formula, case, functional, remark, "average initial-state Ga 1s binding energy shift of the 32 atoms coordinated by 4 O, relative to the average over all Ga atoms [eV]", "average initial-state Ga 1s binding energy shift of the 4 atoms coordinated by 5 O, relative to the average over all Ga atoms [eV]"
amorphous oxide of Ga and Zn in the atomic ratio 1:1, "36 Ga atoms, non-defective cell, melt-quench realization 5", r²SCAN, not checked against measurements; a learned potential made the glass, 0.00, 0.01